With r2SCAN, we obtain for In2O3 (Ia-3) with Bi on 1.56% of the In sites (4.8×10²⁰ cm⁻³) (periodic array of neutral dopants, site beside 6 O, at the undoped r2SCAN lattice, site symmetry -3, no spin-orbit coupling) (remark: not checked against measurements; another form is close in energy, and other methods may prefer it) a host-core-aligned shift of the valence band maximum (VBM) with doping of -0.013 eV, an unfolded spectral weight of the valence band maximum of 99 % and a percentage contribution of bismuth to the valence band maximum (VBM) of 0.1 %.
With r2SCAN, we obtain for P6_3mc InN with a substitutional S_N concentration of 4.5×10²⁰ cm⁻³ (1.39% of N sites) (periodically doped with neutral impurities, r2SCAN cell parameters from before doping, excluding SOC) (remark: not checked against measurements) a host-core-aligned shift of the valence band maximum (VBM) with doping of -0.023 eV, an unfolded spectral weight of the valence band maximum of 99 % and a percentage contribution of sulfur to the valence band maximum (VBM) of 0.3 %.
Calculations on P-substituted SnO₂ (P42/mnm, 2.08% of the Sn sublattice, dopant concentration 5.7×10²⁰ cm⁻³) (periodically doped with neutral impurities, r2SCAN cell parameters from before doping, excluding SOC) with TASK on r²SCAN geometries (remark: not checked against measurements) yield a host-core-aligned shift of the valence band maximum (VBM) with doping of 0.055 eV, an unfolded spectral weight of the valence band maximum of 89 %, a percentage contribution of phosphorus to the valence band maximum (VBM) of 0.0 %, a ΔEC on doping (host-core aligned) of -0.136 eV, a spectral weight retained by the conduction band edge of 98 % and a percentage contribution of phosphorus to the conduction band minimum (CBM) of 1.6 %.
With TASK on r²SCAN geometries, we obtain for Fd-3m diamond containing 2.8×10²¹ cm⁻³ of substitutional Si (1.56% of all C sites) (periodically doped with neutral impurities, r2SCAN cell parameters from before doping, excluding SOC) (remark: not checked against measurements) a host-core-aligned shift of the valence band maximum (VBM) with doping of 0.125 eV, an unfolded spectral weight of the valence band maximum of 95 %, a percentage contribution of silicon to the valence band maximum (VBM) of 3.1 %, a ΔEC on doping (host-core aligned) of -0.029 eV, a spectral weight retained by the conduction band edge of 97 % and a percentage contribution of silicon to the conduction band minimum (CBM) of 3.6 %.
Calculations on Ga-doped MgZnO₂ (Pmc2₁) with 3.12% of the Mg sites replaced by Ga (6.6×10²⁰ cm⁻³) (atomically ordered alloy, neutral dopants on a regular lattice, r2SCAN cell of the dopant-free crystal, SOC off) with r2SCAN (remark: not checked against measurements) yield a host-core-aligned shift of the valence band maximum (VBM) with doping of -0.016 eV, an unfolded spectral weight of the valence band maximum of 97 %, a percentage contribution of gallium to the valence band maximum (VBM) of 0.0 %, a ΔEC on doping (host-core aligned) of -0.098 eV, a spectral weight retained by the conduction band edge of 98 % and a percentage contribution of gallium to the conduction band minimum (CBM) of 2.3 %.
Calculations on phosphorus-doped γ-InSe, R3m, with P substituting for 2% of the Se atoms (3.4×10²⁰ /cm³) (bulk layered material, dopants in the neutral charge state, periodically repeated, on the site beside 3 In below the midplane of its layer (along z), pristine-host r2SCAN+rVV10 cell, 3m point symmetry, without SOC) with LAK on r²SCAN+rVV10 geometries (remark: not checked against measurements; another form is close in energy, and other methods may prefer it) yield a host-core-aligned shift of the valence band maximum (VBM) with doping of 0.096 eV, an unfolded spectral weight of the valence band maximum of 91 %, a percentage contribution of phosphorus to the valence band maximum (VBM) of 7.1 %, a ΔEC on doping (host-core aligned) of 0.038 eV, a spectral weight retained by the conduction band edge of 99 % and a percentage contribution of phosphorus to the conduction band minimum (CBM) of 0.7 %.